## wurtzite AlN (P63mc), B on Al's site next to Zr on Al's site, charge +1, C1 symmetry, local vibrational mode: the 2nd highest of 3 found about its light atoms, mostly of atoms other than the defect's B, in a phonon gap
r2SCAN results
remark: its lab check passed, but had no case like this; the structure may be metastable in r2SCAN; the defect has a further local mode, which wasn't calculated
change in harmonic wavenumber when the defect's boron-11 atom is replaced by boron-10: 1.1 1/cm

## hexagonal La<sub>2</sub>O<sub>3</sub>, Si–vacancy defect pair (SiLa–VO), charge +1, at a 4-fold site of O, C1 but nearly Cs symmetry, local vibrational mode: the highest of 3
r2SCAN results
remark: its lab check passed, but had no case like this
isotopic shift Δν in the harmonic approximation (³⁰Si relative to ²⁸Si at the Si atom of the defect): -9.2 1/cm

## cubic GaAs, C–Ga defect pair (CAs–GaAs), charge +1, Cs symmetry, local vibrational mode: the 2nd highest of 3
r2SCAN results
remark: the structure may be metastable in r2SCAN; the ground state's spin is unsure
harmonic isotopic shift Δν relative to ¹²C on ¹³C labeling of the defect's C atom: -20.9 1/cm

## cubic ZnSe, N–vacancy defect pair (NSe–VZn), charge -2, C3v symmetry, local vibrational mode: the highest of 2, 2-fold degenerate
r2SCAN results
isotopic shift in harmonic frequency on replacing the defect's ¹⁴N with ¹⁵N: -17.2 1/cm

## alpha-quartz GeO<sub>2</sub>, N–P defect pair (NO–PGe), charge 0, C1 symmetry, local vibrational mode: the 7th highest of 7, in a phonon gap
r2SCAN results
remark: its lab check passed, but had no case like this
isotopic shift in harmonic frequency on replacing the defect's ¹⁴N with ¹⁵N: -0.9 1/cm

## o-HfO<sub>2</sub> (Pca2<sub>1</sub>, No. 29), Si–O defect pair (Si<sub>Hf</sub>–O<sub>i</sub>), charge +1, C1 symmetry, local vibrational mode: the only one, mainly a stretch of O-O
r2SCAN results
remark: its lab check passed, but had no case like this
isotopic shift in harmonic frequency when the defect's ¹⁶O is replaced by ¹⁸O: -30.8 1/cm
Δω<sub>harm</sub> (¹⁶O → ¹⁸O, one O at 1.34 Å from the defect O): -29.2 1/cm

## monoclinic ZrO<sub>2</sub> (P2<sub>1</sub>/c, No. 14), Mg–N defect pair (MgZr–NO), charge +2, at a 3-fold site of O, C1 symmetry, local vibrational mode: the 2nd highest of 2, an asymmetric O-N-O stretch
r2SCAN results
remark: its lab check passed, but had no case like this
isotopic shift in harmonic frequency on replacing the defect's ¹⁴N with ¹⁵N: -16.3 1/cm
harmonic isotopic shift on replacing ¹⁶O with ¹⁸O at a site 1.37 Å from the defect's N: -16.5 1/cm

## hafnium zirconium oxide HfZrO<sub>4</sub> (Pc, No. 7), La–H defect pair (La<sub>Zr</sub>–H<sub>i</sub>), polar orthorhombic phase, Hf and Zr in alternate (001) planes, charge -2, C1 symmetry, local vibrational mode: the 2nd highest of 3
r2SCAN results
H→D isotope shift of the defect's harmonic vibrational frequency: -317.9 1/cm
harmonic frequency ratio r = ω(H)/ω(D) for deuterium substitution of the defect's hydrogen: 1.368